α-dipotassium tetrabromozincate; NEVPT2; energy of Co²⁺'s ⁴T1(F) band 0.726 eV; energy of Co²⁺'s ⁴T1(P) band 2.31 eV
orthorhombic ordered MgTe₀.₇₅S₀.₂₅ [Pmm2]; NEVPT2; energy of Co²⁺'s ⁴T1(F) band 0.683 eV; energy of Co²⁺'s ⁴T1(P) band 2.26 eV
monoclinic Ag₂HgSiSe₃S [Cm]; NEVPT2; energy of Co²⁺'s ⁴T1(F) band 0.69 eV; energy of Co²⁺'s ⁴T1(P) band 2.33 eV
monoclinic HgCd₂Te₂Se [Cm]; NEVPT2; energy of Co²⁺'s ⁴T1(F) band 0.612 eV; energy of Co²⁺'s ⁴T1(P) band 2.21 eV
Mg4Te3Se [P-4m2]; NEVPT2; energy of Co²⁺'s ⁴T1(F) band 0.665 eV; energy of Co²⁺'s ⁴T1(P) band 2.26 eV
chalcopyrite MgSnP₂; NEVPT2; energy of Co²⁺'s ⁴T1(F) band 0.964 eV; energy of Co²⁺'s ⁴T1(P) band 2.40 eV
rhombohedral ordered Cd₀.₈Zn₀.₂Te [R3m]; NEVPT2; energy of Co²⁺'s ⁴T1(F) band 0.582 eV; energy of Co²⁺'s ⁴T1(P) band 2.21 eV
Cd3ZnS4 [P-43m]; NEVPT2; energy of Co²⁺'s ⁴T1(F) band 0.722 eV; energy of Co²⁺'s ⁴T1(P) band 2.27 eV
wurtzite magnesium telluride [P6₃mc]; NEVPT2; energy of Co²⁺'s ⁴T1(F) band 0.643 eV; energy of Co²⁺'s ⁴T1(P) band 2.25 eV
zinc-blende ZnSe [F-43m]; NEVPT2; energy of Co²⁺'s ⁴T1(F) band 0.781 eV; energy of Co²⁺'s ⁴T1(P) band 2.32 eV
tetragonal ordered Mg₀.₂₅Cd₀.₅Zn₀.₂₅Se [I4̄]; NEVPT2; energy of Co²⁺'s ⁴T1(F) band 0.695 eV; energy of Co²⁺'s ⁴T1(P) band 2.26 eV
stannite CuZn2InS4 [I-42m]; NEVPT2; energy of Co²⁺'s ⁴T1(F) band 0.863 eV; energy of Co²⁺'s ⁴T1(P) band 2.37 eV
tetragonal Cu₂MgSnTe₄ [I4̄2m]; NEVPT2; energy of Co²⁺'s ⁴T1(F) band 0.721 eV; energy of Co²⁺'s ⁴T1(P) band 2.28 eV
tetragonal ordered CdTe₀.₂₅Se₀.₅S₀.₂₅ [I4̄2m]; NEVPT2; energy of Co²⁺'s ⁴T1(F) band 0.643 eV; energy of Co²⁺'s ⁴T1(P) band 2.24 eV
orthorhombic Zn₂AlO₂N [Cmc2₁]; NEVPT2; energy of Co²⁺'s ⁴T1(F) band 0.855 eV; energy of Co²⁺'s ⁴T1(P) band 2.41 eV